- interstitial H in a stack of amorphous HfO2 sandwiched between Ti3AlC(001) electrodes, 9.2 Å from the electrode's outer plane at interface 1, in the amorphous HfO2, 7.2×10¹³ per cm²: r2SCAN (remark: one site in one model; the oxide holds a little charge at the Fermi level) charge state at the electrode Fermi level -1 e
- α-Al2O3 [R-3c], Cd on the Al site (Cd_Al), charge -1, no free-carrier scattering, 1e20 defects/cm³, averaged over directions: HSE06 (partly with r²SCAN force constants) + T-matrix and Boltzmann transport (remark: the same calculation in r2SCAN missed its lab check on dopants that give free carriers; may not be converged in the phonon mesh) phonon thermal conductivity at 300 K with the defect's mass mismatch but unchanged force constants 29.2 W m-1 K-1
- GaN (P63mc) with Zn on 6.25% of the Ga sites (2.7×10²¹ cm⁻³), periodic array of neutral dopants, at the undoped r2SCAN lattice, no spin-orbit coupling: LAK on r²SCAN geometries (remark: not checked against measurements) E_VBM − EF (pristine host, rigid bands, equal hole concentration) 0.266 eV, DOS at the Fermi level in the rigid-band approximation (undoped host, same hole density) 1.6e+22 per eV per cm³
- a-InGaZnO (In:Ga:Zn = 2:1:1), O atom (bonded to 1 In, 1 Ga and 1 Zn at 1.82 to 2.04 Å), defect-free, quenched sample 7: LAK on r²SCAN geometries (remark: such values missed their lab check; a learned potential made the glass) oxygen-17 quadrupolar coupling C_Q 4.21 MHz
- a-InGaZnO4, surface OH number density = 6.9 per nm², etch step *In + *OH + HCl(g) → *In-Cl + H2O(g) (HCl turning OH into H2O, with its Cl going to In), 1.16 nm² cell: ωB97M-V//r²SCAN+rVV10 (remark: not checked against measurements; one patch of a glass that a learned potential made; the surface is metastable, as it has a lower form) adsorption energy E_ads prior to reaction, with negative values for exothermic adsorption -0.38 eV, reaction energy from the separated reactants to the separated products -1.07 eV, ΔE from separated reactants to adsorbed products, prior to desorption -1.48 eV, desorption energy (E_des) of the gas-phase product 0.40 eV
- SiH3⁺ + Te + 2e⁻ fragmentation channel of gas-phase Te(SiH3) under electron ionization: ωB97M-V//ωB97X-D3(BJ) (remark: not checked against measurements) thermochemical onset at 0 K 10.66 eV
- hydroxylated monoclinic ZrO2(-111), with 4.5 bridging OH per nm², surface O atom (bonded to H and Zr; accepting an H bond from O; 0.3 Å above the adsorbate-free surface's top heavy atom) beside intact adsorbed SiMe2(NMe2)2, coverage 0.75 per nm²: r²SCAN on r²SCAN+rVV10 geometries (remark: a bond of the surface opens) O Bader charge (ground state) -1.28 e, final-state partial charge on O from Bader analysis, including the charge of the core hole -0.80 e
- CH3CHCH(ads) → CH3CCH(ads) + H(ads) on the Mo(321) surface: rev-vdW-DF2 (remark: not checked against measurements) reaction energy E_rxn, non-interacting separate adsorbates -1.02 eV